First-principles data

## short-circuited TiN(111)/Hf₀.₅Zr₀.₅O₂(001)/TiN(111) capacitor with a polar Pca2_1 film and Ti-terminated electrodes, 8 cation planes thick, ordered alloy, rock-salt TiN strained to fit the film, abrupt single-domain model, polarization counted from cubic fluorite, with 1/2 O added for each outermost cation at its top interface
RPBE on r2SCAN+rVV10 geometries results
remark: not checked against measurements; electrons in the film probably pin an interface's barrier
ferroelectric modulation of the two-interface mean electron barrier (P↑ minus P↓): 0.09 eV